crystal	method	shortest bond from adsorbate B to surface Si [Å]	shortest bond from adsorbate B to surface W [Å]	shortest bond from adsorbate O to surface Si [Å]	B-O bond length within the adsorbate [Å]
BO on Si-terminated tetragonal WSi₂(112)	rev-vdW-DF2	2.06	2.17	1.76	1.35